indium gallium zinc oxide (P2/m), gallium-on-zinc antisite complexed with a vacancy on the zinc sublattice (Ga_Zn–V_Zn), cation-ordered structure, total magnetic moment 1 μB for q = +2 and 0 μB for q = +1 by DD-r2SCAN (remark: one charge is never the lowest (negative U); such values missed their lab check) -> vertical PL energy, conduction band electron captured by the defect at q = +2 0.83 eV, vertical photoionisation energy for electron release from charge state +1 3.93 eV, vertical photoluminescence energy for hole capture at charge +1 0.16 eV, vertical hole photoionization energy of the defect in charge state +2 3.25 eV
interfacial Mo in the Ir(111)/Al2O3(0001) coincidence interface (alpha polymorph of Al2O3, Al-terminated), area per solute 0.77 nm², supercell with 3:1 surface cells, rotation angle 30°, in-plane strains in Al2O3 of -1.1% and -1.1% by RPBE (remark: the same calculation in r2SCAN missed its lab check; an idealized interface, with no sites tried inside the Al2O3; the cell's two interfaces act on each other across the thin layer) -> Rice-Wang change in cleavage work per impurity atom (negative when embrittling), impurity left on the Ir side of the cleaved interface 0.04 eV
a-SiO2 (4.1 F/nm²), O atom (bonded to C and Hf; one of 3 alike) of intact adsorbed Hf(OMe)4, coverage 0.69 × 10¹⁴ cm⁻² by r2SCAN+rVV10 (remark: one small patch, and a learned potential made the glass; the surface is metastable, as it has a lower form; at best metastable, as a reacted form is lower) -> O–C bond length 1.39 Å, O–Hf bond length 1.91 Å, vertical position with respect to the top non-H surface atom prior to adsorption 3.1 Å
amorphous In-Ga-Zn oxide (In:Ga:Zn = 1:2:1), O atom (bonded to 2 Ga and 1 Zn; 3.44 Å from the defect) at an O vacancy holding one H (charge -1; as H on metal; the missing O was bonded to 2 In and 1 Ga; nearest metals Zn at 1.6 Å, Ga at 1.7 Å, In at 2.3 Å, In at 2.5 Å and In at 3.7 Å) by HSE06 on r2SCAN geometries (remark: such values missed their lab check; a learned potential made the glass; metals trap two of the electrons, and in HSE06 such forms are almost never as stable as charge +1) -> ¹⁷O NMR quadrupolar coupling parameter C_Q 4.62 MHz
InGaZnO4 in the R3m structure with 2.78% I occupancy of the O positions (dopant density 1.4×10²¹ cm⁻³), Ga and Zn each in their own layers, supercell of neutral dopants, dopant site with 1 Ga and 3 Zn nearest neighbors, lattice constants from undoped r2SCAN, SOC not included by LAK on r2SCAN geometries (remark: the same calculation in HSE06 missed its lab check) -> calculated band gap change of the undoped host at the same electron concentration in a jellium background 0.017 eV, increase in the optical gap ΔEg,opt (undoped host, equal electron density in jellium) 1.343 eV, optical mass m_opt with the donors replaced by host atoms and jellium at the same free-electron count 0.465 m₀, unscreened plasma frequency of the undoped host with the same number of electrons in a jellium background 2.01 eV
amorphous In-Ga oxide (In:Ga = 1:5), O atom (bonded to 1 In and 2 Ga; 2.94 Å from the defect) at an O vacancy with one H 2.2 Å away (charge -1; as H on metal; the missing O was bonded to 3 Ga; the metals nearest to the vacant site are Ga at 1.5 Å, Ga at 1.6 Å, Ga at 2.2 Å, In at 3.2 Å and Ga at 3.4 Å) by r2SCAN (remark: such values missed their lab check; a learned potential made the glass; metals trap two of the electrons, and in HSE06 such forms are almost never as stable as charge +1; the sign means little, as η is near 1) -> ¹⁷O NMR quadrupolar coupling parameter C_Q 5.35 MHz, electric field gradient asymmetry parameter 0.93
amine-functionalized monoclinic HfO2(001) bearing 3.8 bridging NH2 and 3.8 bridging OH groups per square nanometer, F atom (bonded to 2 Hf of the surface) of reacted NF3 (split into F2N (on N) and F (on Hf)), coverage 0.95 × 10¹⁴ cm⁻² by r2SCAN ΔSCF on r2SCAN+rVV10 geometries (remark: not checked against measurements; the surface is metastable, as it has a lower form; other products may be lower) -> F 1s binding energy shift relative to F bonded to N in gas-phase NF3 -5.53 eV, initial-state contribution to the F 1s core-level shift relative to F bonded to N in gas-phase NF3 -3.66 eV, final-state contribution to the F 1s core-level shift relative to F bonded to N in gas-phase NF3 -1.87 eV
a 5-atom Sn cluster on β-Si3N4(10-10) with 4.5 NH2 and 4.5 NH per nm², lowest form found, unreacted with the surface by PBEsol (remark: the same calculation in r2SCAN+rVV10 missed its lab check; may include a change of the surface itself) -> binding energy per atom relative to isolated adatoms (positive = bound) 1.60 eV, energy required to detach a single atom from the cluster onto the bare surface as an isolated adatom 2.28 eV
monoclinic ZrO2 (P21/c), Mg on Zr's site, net spin 2 μB at charge +2 and 1 μB at charge +1 by HSE06 (remark: the same atoms are lower as another defect; such energies were too low in their lab check) -> vertical PL energy, conduction band electron captured by the defect at q = +2 3.76 eV
amorphous In-Ga-O with In:Ga = 3:1, In atom (bonded to 6 O and 1 H; to 6 O without the defect; 2.43 Å from the defect) at interstitial H (charge -1; as H on metal; nearest metals In at 1.9 Å, In at 1.9 Å, In at 2.4 Å, In at 3.1 Å and In at 3.2 Å) by HSE06 on r2SCAN geometries (remark: such values missed their lab check, which had only other elements; a learned potential made the glass; usually not the lowest form at this charge; the sign means little, as η is near 1) -> ¹¹⁵In NMR quadrupolar coupling parameter C_Q -236 MHz
gaseous CoI(CO), name: carbonyliodocobalt by binary-encounter-Bethe (BEB) theory on G0W0 levels//ωB97X-D3(BJ) (remark: not checked against measurements) -> total electron ionization cross section at 70 eV 12.1 Å², total electron ionization cross section at 100 eV 11.8 Å², total electron ionization cross section at 200 eV 9.80 Å², total electron ionization cross section at 500 eV 6.12 Å², total electron ionization cross section at 1000 eV 3.83 Å²
carborundum (P6_3mc), S substituting for C at an a-type threading edge dislocation (TED), polytype 4H, 1/3⟨11-20⟩(1-100) slip system, ξ = [0001], minimum-energy core among those found, linear defect density of 1 per 10.1 Å by r2SCAN (remark: this method missed its lab check in Si; may not be converged with the cell's size; a better reconstructed core would probably bind less) -> dislocation binding energy for a Fermi level 0.69 eV above the valence band maximum, positive if attractive 3.52 eV, dislocation binding energy for a Fermi level 1.38 eV above the valence band maximum, positive if attractive 4.64 eV
reaction Ru(C6H6)* + O* → Ru(cyclo[CCHCHCHCHCH])* + OH* on Ru(0001) by harmonic transition-state theory on optB88-vdW//rev-vdW-DF2 (remark: the same calculation in rev-vdW-DF2 missed its lab check on barriers; an adsorbate's ring lies on the surface, and has nearly left its metal) -> log10 of the reverse rate constant in s⁻¹ at 300 °C, per site at unit coverages 3.3
Mo segregant at the N-terminated Ir(111)/TiN(111) coincidence interface, area per solute 1.02 nm², supercell with 16:13 surface cells, rotation angle 13.9°, in-plane strains in TiN of 0.8% and 0.8% by PBEsol (remark: not checked against measurements; an idealized interface, with no sites tried inside the TiN) -> E_seg,min (from a bulk Ir substitutional site, negative if bound) -1.14 eV
gaseous AlMe2(NC4H8), name: dimethyl(pyrrolidino)aluminium by CCSD(T)//ωB97X-D3(BJ) (remark: not checked against measurements) -> adiabatic ionisation potential (AIP) 7.56 eV
clean GaAs(110), C atom (bonded to 3 H and C; one of 3 alike) of intact adsorbed GaEt3, coverage 0.74 × 10¹⁴ cm⁻² by HSE06 ΔSCF on r2SCAN+rVV10 geometries (remark: its lab check passed, but had no case like this; at best metastable, as a reacted form is lower) -> C 1s binding energy (referenced to the vacuum level of the adsorbate-free surface, calibrated to one measured line) 289.10 eV
Ta2AlC (P6_3/mmc), zirconium incorporated on the tantalum sublattice (Zr_Ta) by optB86b-vdW on r2SCAN geometries (remark: not checked against measurements) -> solution energy of Zr relative to bulk Zr and bulk Ta -0.43 eV
reaction Ni(CH3C(O)CHC(CH2)O)(acac)* → Ni(acac)* + CH3C(O)CHC(CH2)O* on Ni/Si-terminated NiSi(010) (axes b < a < c), acac: acetylacetonate by rev-vdW-DF2 (remark: this method missed its lab check; the surface itself rearranges; a lower path, on which other bonds change too, may exist) -> activation barrier relative to the adsorbed reactant 0.35 eV
the reaction Al(C2H5)3* → Al(C2H5)2* + C2H5* on Al/Sc-terminated Al3Sc(111) precovered with 2.5 acac per nm², 2.03 nm² cell, acac: acetylacetonate by optB88-vdW//rev-vdW-DF2 (remark: the same calculation in rev-vdW-DF2 missed its lab check on clean surfaces' barriers; the layer rearranges into a higher form than its reference, and a lower one may exist) -> activation barrier relative to the adsorbed reactant 0.62 eV
the aqueous half-reaction [WOCl(OH)3(H2O)]⁻ + H⁺ + e⁻ ⇌ [WCl(OH)4(H2O)]⁻ by LC-ωPBE-D3(BJ)/SMD//B3LYP-D4 with no outer waters (remark: the same calculation in ωB97M-V/SMD missed its lab check; the method's mean absolute error on like measurements is 0.44 V) -> E°_red (vs. SHE) -0.79 V
dissociation of H from adsorbed SiHOC(CH3)(CHC(CH3)(O)), leaving SiOC(CH3)(CHC(CH3)(O))* with H* also adsorbed, at Rh(100) by harmonic transition-state theory on r2SCAN+rVV10//rev-vdW-DF2 (remark: the same calculation in rev-vdW-DF2 missed its lab check on barriers; the path may rise further; only an estimate, as no saddle converged) -> log10 of the forward rate constant in s⁻¹ at 200 °C 6.2, log10 of the forward rate constant in s⁻¹ at 300 °C 7.5, log10 of the forward rate constant in s⁻¹ at 400 °C 8.4, log10 of the reverse rate constant in s⁻¹ at 300 °C, per site at unit coverages 3.6
Al2O3/Al0.25Ga0.75N(0001), Al atom (bonded to 3 N at 1.80 to 1.82 Å; 2.4 Å from the defect's centre; 3.3 Å into the Al0.25Ga0.75N from the interface at the Ga face (0001) of Al0.25Ga0.75N) at an N vacancy (charge +3; 4.0 Å into the Al0.25Ga0.75N from the interface at the Ga face (0001) of Al0.25Ga0.75N) in a stack by PBEsol ΔSCF on HSE06 geometries (remark: atoms' shifts narrowly missed their lab check; one small model of the interface; the glass has partly ordered; the frozen core made Al's shifts 12% off in test molecules) -> ΔBE(Al 2p) vs. the interior average of defect-free Al0.25Ga0.75N 1.71 eV, initial-state contribution to the Al 2p core-level shift relative to the mean line position inside defect-free Al0.25Ga0.75N 1.82 eV, Al 2p final-state shift vs. the average peak position in the interior of the pristine Al0.25Ga0.75N -0.11 eV
transition state for conversion of SiH2Cl2 and H2 into SiH3Cl and HCl by homogeneous vapor-phase protonolysis, singlet-state reaction by ωB97X-D3(BJ) -> incipient H–Cl bond distance 1.72 Å, MBO(H···Cl) for the bond being formed 0.28
amorphous In-Ga-Zn-O (In:Ga:Zn = 10:1:1), In atom (bonded to 5 O; 2.85 Å from the defect) at interstitial H (charge -1; as H on metal; nearest metals Zn at 1.8 Å, In at 1.9 Å, In at 2.9 Å, In at 3.3 Å and In at 3.4 Å) by HSE06 on r2SCAN geometries (remark: such values missed their lab check, which had only other elements; a learned potential made the glass; the structure isn't a minimum in HSE06; usually not the lowest form at this charge) -> ¹¹⁵In NMR quadrupolar coupling parameter C_Q -179 MHz
ZrCl4 adsorbed on silicon (100)-(2×1) terminated with one Br per dimer atom, coverage 0.85 × 10¹⁴ cm⁻², molecular state by r2SCAN+rVV10 -> slab deformation energy 0.01 eV, distortion energy of the adsorbate, E_dist,ads 0.01 eV, interaction energy of the deformed adsorbate and surface -0.39 eV, non-local van der Waals contribution to the adsorption energy -0.27 eV, ΔZPE_ads 0.01 eV, maximum harmonic frequency of the adsorbate 422 cm⁻¹
loss of one O atom from adsorbed MoOCl3 to the Mo(110) surface, leaving MoCl3* and O*, at a CO precoverage of 10.7 per nm², surface cell area 1.12 nm² by harmonic transition-state theory on rev-vdW-DF2 (remark: this method missed its lab check on clean surfaces' barriers; an adsorbed state may be short-lived; it may split as it lands; the saddle has no imaginary mode on a rigid slab; an earlier saddle may be higher; may be too fast, as any rise to the separated fragments isn't counted) -> log10 of the forward rate constant in s⁻¹ at 200 °C 12.2, log10 of the forward rate constant in s⁻¹ at 300 °C 12.2, log10 of the forward rate constant in s⁻¹ at 400 °C 12.2
aqueous In(OH)2(H2O)-NHIn(OH)2(H2O) + HF reaction (In–N cleavage, InN cluster model), explicit solvation by 3 further H2O, 1 mol dm⁻³ etchant, mechanism in which the metal first coordinates the new ligand by ωB97M-V/SMD//B3LYP-D4 (remark: this method missed its lab check; the metal has fewer neighbors than in many solids, so may react far more easily than its film; the metal may hold too few waters; ωB97M-V's barriers on metals are below measured ones; forms with a further bridge, which can be much lower, were left out) -> gas-phase electronic contribution to the activation free energy at 25 °C 69.2 kJ/mol, continuum solvation term of the activation Gibbs energy ΔG‡ at 25 °C -12.1 kJ/mol, ZPE correction to the activation free energy at 25 °C -1.5 kJ/mol, thermal contribution to the activation enthalpy (excluding zero-point energy) at 25 °C -2.8 kJ/mol, entropic barrier −TΔS‡ at 25 °C 5.3 kJ/mol
gaseous NbF5(NHMe2), name: (dimethylamine)pentafluoroniobium by binary-encounter-Bethe (BEB) theory on Hartree-Fock orbitals with an ωB97M-V threshold (remark: not checked against measurements) -> maximum total ionisation cross section by electron impact 14.6 Å², electron energy at which the ionization cross section peaks 106 eV
zinc-blende GaP (F-43m), Si on Ga's site next to Zn on Ga's site, charge 0, Cs symmetry, local vibrational mode: the highest of 3, mainly a stretch of P-Si by PBEsol at r2SCAN's lattice -> harmonic mode frequency ω (64-site supercell, Brillouin zone sampled at one point) 455 cm⁻¹
outward migration of C at the Si-terminated (011) surface of MnP-type RhSi, b < a < c, 1.3×10¹⁴ C atoms/cm², outward from the best site 2.15 to 4.3 Å down to the best site in the top 2.15 Å by RPBE + harmonic transition-state theory on rescaled rev-vdW-DF2 geometries and vibrations (remark: not checked against measurements; a whole plane shifted sideways, so it may depend on the slab's size) -> log₁₀(k/s⁻¹) at 200 °C 1.6, log₁₀(k/s⁻¹) at 300 °C 3.7, log₁₀(k/s⁻¹) at 400 °C 5.1
zirconium orthosilicate (I4_1/amd), interstitial boron atom (B_i) by DD-RSH-CAM (remark: a lower state may be missing; this method missed its lab check) -> upper limit of the stable charge-state range 3 e, lowest charge state that is stable -3 e
molybdenum hemicarbide (Pbcn), fluorine trapped by the carbon vacancy, F coordination: 4 Mo + 2 C by r2SCAN -> Bader charge on F -0.80 e, QTAIM atomic basin volume of F 7.9 Å³